Calculated properties

Crystal; Space group; Functional; Quadrupole coupling size (Sc) [MHz]; Highest NQR line (Sc) [MHz]; Field gradient Vzz (Ga) [×10²¹ V/m²]; Field gradient's asymmetry (Ga); Quadrupole coupling size (Ga) [MHz]; Highest NQR line (Ga) [MHz]
MgScGaS4; Pnma; DFT (r2SCAN); 3.05; 0.605; 2.37; 0.09; 9.79; 4.90